Computed values

optB88-vdW//rev-vdW-DF2 predicts that the formation of MoO(NH3)Cl3* and Cl* from MoO(NH3)Cl4* on the Mo/N-terminated β-Mo2N(001) slab (remark: the same calculation in rev-vdW-DF2 missed its lab check) has an activation barrier from the adsorbed reactant of 0.58 eV.

RPBE//rev-vdW-DF2 gives cyclo[C(CHCH)CCHCHCH]* + * → cyclo[C(CCH)CCHCHCH]* + H* over Rh(211) an activation barrier from the adsorbed reactant of 0.53 eV.

r²SCAN+rVV10//rev-vdW-DF2 predicts that the reaction Al(N(CH3)3)* → Al* + N(CH3)3* on W(110) (remark: the same calculation in rev-vdW-DF2 missed its lab check; the barrier may be too low, as DFT didn't follow the whole path) has an activation barrier from the adsorbed reactant of 1.18 eV.

rev-vdW-DF2 predicts that the surface reaction SiH3SiH2(a) → SiH3(a) + SiH2(a) on (Sc,Si)-terminated ScSi(010) in the c < a < b axis convention (remark: this method missed its lab check) has an activation barrier from the adsorbed reactant of 0.67 eV.

r²SCAN+rVV10//rev-vdW-DF2 gives the reaction EtCpH* → (EtCp)* + H* on Al-terminated RuAl(100) (EtCpH: 1-ethylcyclopentadiene) (remark: the same calculation in rev-vdW-DF2 missed its lab check) an activation barrier from the adsorbed reactant of 0.68 eV and an energy of the transition state relative to the gas-phase reactant of -0.69 eV.

rev-vdW-DF2 predicts that the reaction cyclo[CH(SiH3)CHCHCHCH]* → cyclo[CH(SiH2)CHCHCHCH]* + H* on Si-terminated hexagonal MoSi2(10-11) (remark: this method missed its lab check; the saddle is mainly another motion than the bond's breaking) has an activation barrier from the adsorbed reactant of 0.57 eV and an energy of the transition state relative to the gas-phase reactant of -0.62 eV.

rev-vdW-DF2 predicts that the reaction RuO(tmm)* → RuO* + tmm* on Ru(10-15) (tmm: trimethylenemethane) (remark: this method missed its lab check) has an activation barrier from the adsorbed reactant of 0.64 eV.

rev-vdW-DF2 predicts that Mo(C6H6)(CO)(ads) → Mo(C6H6)(ads) + CO(ads) on O-covered Mo(110), initial O coverage 8.0 atoms nm⁻² (in-plane cell area 1.12 nm²) (remark: this method missed its lab check on clean surfaces' barriers; the layer rearranges into a higher form than its reference, and a lower one may exist; the barrier may be too high, as the path starts above the reactants' lowest state) has an activation barrier from the adsorbed reactant of 1.09 eV.

optB88-vdW//rev-vdW-DF2 predicts that Rh(CH2CHCH)(CO)2 dissociation into Rh(CO)2 and CH2CHCH on the Si-terminated (011) surface of MnP-type RhSi (lattice axes b < a < c) (remark: the same calculation in rev-vdW-DF2 missed its lab check) has an activation barrier from the adsorbed reactant of 0.00 eV.

rev-vdW-DF2 predicts that the reaction AlHCl2* → AlCl2* + H* on Al/Ni-terminated NiAl(110) (remark: this method missed its lab check) has an activation barrier from the adsorbed reactant of 0.06 eV and an energy of the transition state relative to the gas-phase reactant of -1.86 eV.

rev-vdW-DF2 predicts that decomposition of surface-bound RuF3 to RuF2* and F* on Ru/Si-terminated CsCl-type RuSi (110) (remark: this method missed its lab check) has an activation barrier from the adsorbed reactant of 0.28 eV.

r²SCAN+rVV10//rev-vdW-DF2 predicts that the formation of surface-bound CHCCHCHCC from adsorbed cyclo[C(CH)CCCHCH] on the Si termination of IrSi(011) (lattice constants b < a < c) (remark: the same calculation in rev-vdW-DF2 missed its lab check; the barrier may be too low, as DFT didn't follow the whole path) has an activation barrier from the adsorbed reactant of 2.17 eV.

r²SCAN+rVV10//rev-vdW-DF2 predicts that HCOOH* → HCOO* + H* on Ni(111) (remark: the same calculation in rev-vdW-DF2 missed its lab check) has an activation barrier from the adsorbed reactant of 0.38 eV and an energy of the transition state relative to the gas-phase reactant of -0.46 eV.

optB88-vdW//rev-vdW-DF2 gives Al(CH3CH(CH2)CH3)(Cp)* → Al(Cp)* + CH3CH(CH2)CH3* on Al/Rh-terminated RhAl(110) (remark: the same calculation in rev-vdW-DF2 missed its lab check) an activation barrier from the adsorbed reactant of 0.88 eV.

rev-vdW-DF2 gives the elementary step *BN → *B + *N on the Al-terminated (110) surface of Al3Ta (remark: this method missed its lab check) an activation barrier from the adsorbed reactant of 1.93 eV.

RPBE//rev-vdW-DF2 predicts that the reaction CH3C(CH)CH* → CH3C(C)CH* + H* on Al/Sc-terminated Al3Sc(111) has an activation barrier from the adsorbed reactant of 1.54 eV.

RPBE//rev-vdW-DF2 predicts that the reaction W(CH3C(CH2)(CH3)N)((CH3)3CN)(N(CH3)2)2* → W((CH3)3CN)(N(CH3)2)2* + CH3C(CH2)(CH3)N* on Si-terminated tetragonal WSi2(112) has an activation barrier from the adsorbed reactant of 1.84 eV.

optB88-vdW//rev-vdW-DF2 predicts that the reaction Al(CH3CH(CH2)CH3)2F* → Al(CH3CH(CH2)CH3)F* + CH3CH(CH2)CH3* on Al-terminated Al3Ti(110) (remark: the same calculation in rev-vdW-DF2 missed its lab check) has an activation barrier from the adsorbed reactant of 0.23 eV and an energy of the transition state relative to the gas-phase reactant of -1.40 eV.

r²SCAN+rVV10//rev-vdW-DF2 predicts that BHF* → BH* + F* on Ir(211) (remark: the same calculation in rev-vdW-DF2 missed its lab check) has an activation barrier from the adsorbed reactant of 0.78 eV.

optB88-vdW//rev-vdW-DF2 predicts that the reaction CH3CHCH* → CH2CHCH* + H* on Al/Co-terminated CoAl(110) (remark: the same calculation in rev-vdW-DF2 missed its lab check) has an activation barrier from the adsorbed reactant of 1.01 eV.

RPBE//rev-vdW-DF2 predicts that the reaction C2H6* → 2 CH3* on N-terminated ε-TaN(10-11) has an activation barrier from the adsorbed reactant of 2.06 eV and an energy of the transition state relative to the gas-phase reactant of 2.04 eV.

optB88-vdW//rev-vdW-DF2 predicts that the reaction Al(CH3CH(CH2)CH3)(acac)* → Al(acac)* + CH3CH(CH2)CH3* on Al/Ir-terminated IrAl(110) (acac: acetylacetonate) (remark: the same calculation in rev-vdW-DF2 missed its lab check) has an activation barrier from the adsorbed reactant of 1.00 eV.

optB88-vdW//rev-vdW-DF2 gives the reaction CH3CCH* → CH2CCH* + H* on Al-terminated θ-CuAl2(001) (remark: the same calculation in rev-vdW-DF2 missed its lab check) an activation barrier from the adsorbed reactant of 1.11 eV and an energy of the transition state relative to the gas-phase reactant of -1.14 eV.

RPBE//rev-vdW-DF2 predicts that the elementary step CHC* → CH* + C* on TaSi2(10-12) with Si termination has an activation barrier from the adsorbed reactant of 1.18 eV.